First-principles data

With HSE, we obtain for cubic Ti4SnTe8(001) (F-43m, #216) (5.6 Å film) a largest spin moment on one atom of 0.623 μB. With r²SCAN, we obtain for tetragonal Y4Au3Zn (P4/mmm, #123) a lattice constant a of 3.582 Å and a lattice constant c of 14.29 Å. With HISS, we obtain for a (101) slab of La3Ti2N6 (about 8 Å thick (on the ordered crystal's own axes), with V for the outermost Ti) an electron affinity of 3.02 eV. Calculations on the (010) surface of Zr2AlSi2 (C2/c) (7.8 Å film) with r2SCAN+SOC (remark: doubtful: it includes the strain energy of another functional's geometry) yield a surface energy of 1.73 J/m2. With HSE, we obtain for tetragonal SrGaAlSe4(100) (P4/nbm, #125) (11.5 Å film) an electron affinity of 3.57 eV. Calculations on monoclinic AgGaOS (P2_1/c, #14) with LDA yield a mean electron effective mass of 0.34 m_e. Calculations on orthorhombic HfZrIn2N4 (Imma, #74) with PET-MAD-S 1.6 (machine-learned potential) yield a shear modulus (Hill average) of 123.1 GPa, a Young's modulus (Hill average) of 305.8 GPa, a highest zone-centre vibration of the computed cell of 508.0 cm⁻¹, an energy of mixing from HfInN2 and ZrInN2 in the P4/nmm structure of -3.164 meV/atom, a Poisson's ratio (Hill average) of 0.242 and a longitudinal speed of sound in a polycrystal of 6.226 km/s. Calculations on trigonal BeZnTe2(11-20) (P3m1, #156) (6.2 Å film) with HSE12s yield a theoretical band gap of 2.52 eV. Calculations on neutral Vac_Ir (next to 8 Ir and 4 Rh) in tetragonal Ir3Rh (P4/mmm, #123) (32-atom cell) with r2SCAN+SOC yield a density of states within about 0.4 eV of the Fermi level of 1.002 states/eV per atom. Calculations on Pd3Ag2Sn (Cmmm) with vdW-DF (remark: doubtful: it includes the strain energy of another functional's geometry) yield a formation energy of -0.17 eV/atom. Calculations on neutral Vac_P in orthorhombic ordered AlP0.5As0.5 (Pca2_1, #29) (32-atom cell) with r²SCAN yield a mean outward shift of the defect site's first shell of neighbours of 0.115 Å and a largest shift of a host atom of 1.113 Å. With rMS-RPBEl, we obtain for tetragonal CdZn2STe2(100) (I-4m2, #119) (4.2 Å film) an ionization energy of 5.01 eV.